According to DFT-r2SCAN, AlCNbZr (P6̄m2) has an E_f of -0.7 eV/atom.
According to DFT-r2SCAN, CdHg3ZnS5 (R3m) (at 1 GPa) has an a-axis length of 4.069 Å, a lattice constant c of 50.55 Å, a volumetric mass density of 6.458 g cm⁻³, an average distance from each atom to its closest neighbor of 2.471 Å, a shortest center-to-vertex distance in the Cd coordination polyhedron of 2.514 Å and a longest Cd–X distance (X = first-shell neighbor) of 2.517 Å.
At the GLLB-SC level, BaO₄Sr₃ (Pm3̄m) (at 8 GPa) shows a computed Eg^dir of 4.999 eV.
At the DFT-r2SCAN level, Hf₃P₄Sc (P3m1) shows an E_f of -1.5 eV/atom.
At the DFT (LDA) level, InP (I4/m) (remark: doubtful: it includes the strain energy of another functional's geometry) shows an E_f of 0.2 eV/atom. Experiment gives InP (F-43m) a formation enthalpy of -88.7 kJ/mol, or -0.46 eV/atom (298 K).
According to DFT-PBEsol, IrRbS₂ (R3m) has a B0 of 77 GPa.
According to rVV10, Bi₂S₂Te (Cm) has a volume of 30 Å³/atom.
At the r2SCAN+SOC level, PTi (P6̄m2) shows a computed band gap of 0.0 eV.
According to DFT (LDA), NbSi₂Ta₂Zr (Fmm2) has an E_f of -0.6 eV/atom.
According to DFT (LDA), LiNO₃ (R32) has a computed band gap of 2.8 eV.
According to DFT-r2SCAN, AlGa₃P₂Sb₂ (Cmm2) has a mh* (harmonic average over directions) of 0.167 m0, a G_VRH of 42.57 GPa, a Hill Young's modulus EH of 105.4 GPa, a Hill-averaged Poisson ratio of 0.238 and an empirical Vickers hardness estimate of 6.428 GPa.
At the DFT-r2SCAN level, MoSi2-type Au2Al (I4/mmm) (-0.8% uniaxial strain along [110]) shows an a-axis length of 3.335 Å, a lattice constant c of 8.823 Å, a volumetric mass density of 14.25 g cm⁻³, an average distance from each atom to its closest neighbor of 2.719 Å, a shortest center-to-vertex distance in the Al coordination polyhedron of 2.719 Å and a longest Al–X distance (X = first-shell neighbor) of 3.335 Å.
According to SCAN, GePtZr (P6₃mc) (remark: doubtful: it includes the strain energy of another functional's geometry) has an E − E(F4̄3m) of 88.07 meV per atom.
According to DFT-PBEsol, C₂GeMo₄Zn (P6̄m2) has a volume of 13 Å³/atom.
At the PBEsol+DMFT level, TiNiCo4 (F-43m) (on the lattice of TiIrCo4) shows a computed band gap of 0.0 eV.
According to PET-OMat-S (machine-learned potential), MgRhRuZr (F4̄3m) has a longitudinal wave speed cL in a polycrystal of 5.332 km s⁻¹, an aggregate shear-wave velocity VS of 2.787 km s⁻¹ and a Debye temperature (elastic) of 365.8 K.